Crystal  Symmetry  System  Functional  Remark  Result  experimental value
SrNa2S2  P-3m1  -  r²SCAN  doubtful  orientationally averaged effective hole mass (harmonic average) 0.949 m_e  -
SnZr2Se3Te3  P3m1  -  rev-vdW-DF2  -  N(E) within ~0.2 eV of EF 0.209 states/eV per atom  -
Au4AgGa  Cmmm  -  optB86b-vdW  doubtful: it includes the strain energy of another functional's geometry  formation energy -0.1 eV/atom  -
4H-ZnS  -  -3% uniaxial strain along [1-100]  B3PW91  -  calculated band-gap energy 3.5 eV  unstrained ZnS (4H, P63mc): band gap = 3.85 eV
Ni2Cu  Immm  -  MACE-MPA-0 (machine-learned potential)  -  V/N 11 Å^3/atom  -
ScRu2BP  Cmcm  on the lattice of YRu2BP  GGA-PBEsol  -  K0 164 GPa  -
V2SnO6  P-31m  spins alternating (0001) planes  TM  doubtful: it includes the strain energy of another functional's geometry  energy relative to the ferromagnetically initialized configuration 8.17 meV per V atom  -
ZrSiTe  -  two-dimensional structure, +3% uniaxial strain along a shortest lattice vector  r²SCAN  -  calculated band-gap energy 0.0 eV  -
Ba2La2Cu2Se3S3  Pm  +3% biaxial strain in the (001) plane  GGA-PBEsol  -  V/N 28 Å^3/atom  -
Al4N2PAs  R3m  +3.6% biaxial strain in the (11-20) plane, other dimensions held  GGA-PBEsol  -  N(E) within ~0.2 eV of EF 0.137 states/eV per atom; strain-induced change in total energy 30.40 meV per atom; average in-plane stress (tensile positive) 8.114 GPa  -
AuCu  Pm-3m  +2.4% biaxial strain in the (001) plane  SG4  -  N(E) within ~0.2 eV of EF 0.307 states/eV per atom; Fermi-surface average of vF 10.48 10⁵ m/s; average in-plane stress (tensile positive) 0.067 GPa  -
CI3F3Ge  C2/m  -  rVV10  -  formation energy -1.1 eV/atom  -